Within DD-PBE0 + transition-state theory with r2SCAN prefactors, H interstitial in amorphous In-Ga-Zn-O (In:Ga:Zn = 10:1:1) (177-atom sample no. 2) (remark: a learned potential made the glass; the activation energy is too high, to judge by measurements) is found to have an Ea(D) of the defect (q = +1, 100–400 °C) of 1.36 eV and a base-10 logarithm of the diffusivity prefactor D0 in cm²/s in the +1 charge state, 100–400 °C of -1.2.
Within r2SCAN + transition-state theory, H_i in amorphous InGaZnO4 with a low mass density of 5.24 g/cm³ (168-atom sample no. 1) (remark: a learned potential made the glass; the activation energy is too high, to judge by measurements) is found to have an Ea(D) of the defect (q = +1, 100–400 °C) of 1.21 eV and a base-10 logarithm of the diffusivity prefactor D0 in cm²/s in the +1 charge state, 100–400 °C of -1.7.
an O vacancy in amorphous In-Zn oxide (In:Zn = 1:2) (156-atom sample no. 5) was studied in DD-PBE0 + transition-state theory with r2SCAN prefactors (remark: a learned potential made the glass; not checked against measurements; corrected for the glass's own relaxation), where its Ea(D) of the defect (q = +2, 100–400 °C) equals 1.48 eV and its base-10 logarithm of the diffusivity prefactor D0 in cm²/s in the +2 charge state, 100–400 °C equals 0.1.
Within HSE06 (relaxed in HSE06) + transition-state theory with r2SCAN prefactors, interstitial H in amorphous In-Mg-O with an In/Mg atomic ratio of 5/1 (145-atom sample no. 3) (remark: a learned potential made the glass; the activation energy is too high, to judge by measurements on In-Ga-Zn oxides) is found to have an Ea(D) of the defect (q = +1, 100–400 °C) of 1.27 eV and a base-10 logarithm of the diffusivity prefactor D0 in cm²/s in the +1 charge state, 100–400 °C of -1.2.
H interstitial in amorphous In-Al-Zn-O (In:Al:Zn = 3:1:2) (mean over samples) was studied in r2SCAN + transition-state theory (remark: a learned potential made the glass; the activation energy is too high, to judge by measurements on In-Ga-Zn oxides), where its Ea(D) of the defect (q = +1, 100–400 °C) equals 1.26 eV.